We ran WC on the (001) surface of Ni (space group Fm-3m) (10.4 Å film) and found that its electronic DOS in a window of about ±0.2 eV centered on the Fermi energy is 1.633 states/eV per atom, its spin polarization P close to the Fermi level is -78.96 % and its maximum local spin moment is 0.742 Bohr magnetons.

We ran vdW-DF-cx on a sheet of 2H-tantalum disulfide (1-layer) and found that its electronic DOS in a window of about ±0.2 eV centered on the Fermi energy is 0.759 states/eV per atom.

We ran DFT-r2SCAN on a (110)-oriented B11 ZrAg surface (space group P4/nmm) (t$_{film}$ = 9.7 Å) and found that its electronic DOS in a window of about ±0.2 eV centered on the Fermi energy is 0.713 states/eV per atom.

We ran BLYP on a (001) film of NiCu$_{4}$ (~11 Å slab cut parallel to the {311} planes of the cubic parent structure) and found that its electronic DOS in a window of about ±0.2 eV centered on the Fermi energy is 0.480 states/eV per atom.

When the (10-10) surface of ZrTi2N3 (space group P-3m1) (5.3 Å film) is calculated with DFT-r2SCAN, the electronic DOS in a window of about ±0.2 eV centered on the Fermi energy is 0.377 states/eV per atom.

We ran DFT (LDA) on the (010) surface of NbWO4 (space group Cmmm) (10.5 Å film) and found that its electronic DOS in a window of about ±0.2 eV centered on the Fermi energy is 0.479 states/eV per atom.

We ran DFT-PBEsol on the (110) surface of L10 FePt (space group P4/mmm) (9.5 Å film) and found that its electronic DOS in a window of about ±0.2 eV centered on the Fermi energy is 0.855 states/eV per atom and its maximum local spin moment is 3.067 Bohr magnetons.

When a (100) film of TaMo (about 10 Å thick) is calculated with vdW-DF-cx, the electronic DOS in a window of about ±0.2 eV centered on the Fermi energy is 1.274 states/eV per atom.

When a sheet of PtSTe (space group P6$_{3}$mc) (number of layers: 3) is calculated with DFT (LDA), the electronic DOS in a window of about ±0.2 eV centered on the Fermi energy is 0.599 states/eV per atom.

When MoNi (space group P4/mmm) is calculated with DFT-PBEsol, the electronic DOS in a window of about ±0.2 eV centered on the Fermi energy is 1.045 states/eV per atom, the Fermi-surface average of v$_{F}$ is 3.982 10⁵ m/s, the G$_{Hill}$ is 101.6 GPa, the Young's modulus E in the Hill approximation is 269.9 GPa, the elastic stiffness c11 is 462.6 GPa and the elastic stiffness c12 is 113.5 GPa.

When a (010)-oriented FeB-type zirconium monosilicide surface (t$_{film}$ = 7.5 Å) is calculated with DFT (LDA), the electronic DOS in a window of about ±0.2 eV centered on the Fermi energy is 0.478 states/eV per atom.

We ran DFT (LDA) on the (100) surface of SrCu2Sb2 (space group P4/nmm) (11.3 Å film) and found that its electronic DOS in a window of about ±0.2 eV centered on the Fermi energy is 0.315 states/eV per atom.